Compound; Space group; System; Method; Remark; Result
MoRu3Si2; -; slab model of the (110) surface, about 8 Å thick (on the ordered crystal's own axes), with Co for the outermost Ru; DFT (PBEsol); -; density of states within about 0.2 eV of the Fermi level 0.670 states/eV per atom
CaIr4Si2; #136; (001) slab, 3.8 Å film; HSE06 hybrid DFT; -; density of states within about 0.2 eV of the Fermi level 0.533 states/eV per atom
MnIr2Ni6; #2; -; vdW-DF-C09; not the ground state; "density of states within about 0.2 eV of the Fermi level 1.667 states/eV per atom; spin polarisation near the Fermi level 3.67 %; largest spin moment on one atom 2.828 μB"
Sc6O5; #12; (010) slab, 9.4 Å film; mTASK; -; density of states within about 0.2 eV of the Fermi level 0.513 states/eV per atom
TiAuAl; #187; (11-20) slab, 6.5 Å film; r2SCAN+SOC; -; density of states within about 0.2 eV of the Fermi level 1.043 states/eV per atom
V5CoPt4; #123; -; r2SCAN meta-GGA; -; density of states within about 0.2 eV of the Fermi level 0.765 states/eV per atom
NiAgZn4; -; slab model of the (100) surface, about 13 Å thick ({001} on the underlying tetragonal axes); optPBE-vdW; -; density of states within about 0.2 eV of the Fermi level 0.321 states/eV per atom
TiCoAgAl; #99; (110) slab, 4.0 Å film; SOGGA; doubtful; density of states within about 0.2 eV of the Fermi level 0.905 states/eV per atom
MgIr4; -; slab model of the (110) surface, about 13 Å thick ({210} on the underlying cubic axes); MS-PBEl; -; density of states within about 0.2 eV of the Fermi level 0.806 states/eV per atom
Pt7ZnSi2; #139; (100) slab, 5.9 Å film; r2SCAN meta-GGA; -; density of states within about 0.2 eV of the Fermi level 0.539 states/eV per atom
Nb5Pd2; I4/mmm; -; MS-PBEl; -; density of states within about 0.2 eV of the Fermi level 0.893 states/eV per atom
TaPd; #123; -; DFT-LDA; -; "density of states within about 0.2 eV of the Fermi level 0.758 states/eV per atom; mean Fermi velocity 5.336 10⁵ m/s"
Pt2Ag5; #12; (100) slab, 8.9 Å film; DFT (PBEsol); doubtful; density of states within about 0.2 eV of the Fermi level 0.316 states/eV per atom
Hf2Rh6C; #225; (111) slab, 9.2 Å film; DFT (PBEsol); -; density of states within about 0.2 eV of the Fermi level 0.997 states/eV per atom
Fe3Sn; #221; (111) slab, 6.5 Å film; TM; -; "density of states within about 0.2 eV of the Fermi level 0.583 states/eV per atom; spin polarisation near the Fermi level -27.28 %; largest spin moment on one atom 2.378 μB"
HfTaSe2Te2; Cm; sheet, 2 layers; rVV10; -; density of states within about 0.2 eV of the Fermi level 0.511 states/eV per atom